First-principles data

* the reaction NH3* + O* → NH2* + OH* on Si-terminated ZrSi2(021) (axes c < a < b): RPBE//rev-vdW-DF2 activation barrier from reactants adsorbed at infinite separation 0.57 eV
* cyclo[C(CH₂CH₂)CHCHCHCH]_ad + O_ad → cyclo[C(CH₂CH)CHCHCHCH]_ad + OH_ad on the (100) surface of Ir: RPBE//rev-vdW-DF2 (remark: a lower minimum lies just before the saddle) activation barrier from reactants adsorbed at infinite separation 0.82 eV
* reaction MoH2Cp2* + O* → MoH2(cyclo[CCHCHCHCH])(Cp)* + OH* on Mo(321) precovered with 10.8 O per nm², cell cross-section 1.67 nm^2: rev-vdW-DF2 (remark: this method missed its lab check on clean surfaces' barriers; an adsorbate's ring lies on the surface, and has nearly left its metal; an adsorbed state may be short-lived; it may split as it lands; the barrier may be far too high, as the path may not begin at the reactant's lowest pose) activation barrier from reactants adsorbed at infinite separation 2.05 eV
* Al(CH₃)₂* + ZrBr₄* → Al(CH₃)₂Br* + ZrBr₃* on the Al-terminated D023 ZrAl₃(110) surface: r²SCAN+rVV10//rev-vdW-DF2 (remark: the same calculation in rev-vdW-DF2 missed its lab check) activation barrier from reactants adsorbed at infinite separation 0.70 eV
* the reaction HfF4* + SiH3* → HfF3* + SiH3F* on Si-terminated HfSi(210) (axes b < c < a): RPBE//rev-vdW-DF2 activation barrier from reactants adsorbed at infinite separation 0.93 eV
* surface reaction NH₃(ads) + O(ads) → NH₂(ads) + OH(ads) on Rh(111) bearing 11.9 preadsorbed O per nm², cell cross-section 1.01 nm^2: RPBE//rev-vdW-DF2 activation barrier from reactants adsorbed at infinite separation 1.89 eV, reverse Ea relative to isolated adsorbed products 0.96 eV, difference in gas-referenced transition-state energy between the covered and clean surfaces (covered − clean) 1.91 eV
* the reaction Al(N(CH3)2)2* + NiCl2* → Al(N(CH3)2)2Cl* + NiCl* on Al-terminated Ni2Al3(10-11): optB88-vdW//rev-vdW-DF2 (remark: the same calculation in rev-vdW-DF2 missed its lab check) activation barrier from reactants adsorbed at infinite separation 0.53 eV
* reaction Ti(CH3CH(CH3)O)* + H* → Ti* + CH3CH(CH3)OH* on Si/Ti-terminated Ti5Si3(0001): rev-vdW-DF2 (remark: this method missed its lab check; the program warned about an electronic state; the saddle is only one stage's, and another may be higher; DFT didn't follow the whole path) activation barrier from reactants adsorbed at infinite separation 2.53 eV
* reaction AlH(CH₃)₂Cl* + RuCl₃* → Al(CH₃)₂Cl* + RuHCl₃* on the Al/Ru-terminated RuAl(110) surface: RPBE//rev-vdW-DF2 (remark: an earlier saddle may be higher) activation barrier from reactants adsorbed at infinite separation 0.00 eV